DFT results

HSE06 on r2SCAN geometries predicts that an In atom (bonded to 5 O; 3.76 Å from the defect) at an O vacancy holding two H (charge 0; as two H on metals; the missing O was bonded to 2 In and 2 Zn; nearest metals In at 2.1 Å, Zn at 2.3 Å, In at 2.4 Å, Zn at 2.6 Å and Zn at 3.7 Å) in a-InGaZnO (In:Ga:Zn = 5:1:3) (remark: such values missed their lab check, which had only other elements; a learned potential made the glass) has a ¹¹⁵In NMR quadrupolar coupling parameter C_Q of 177 MHz.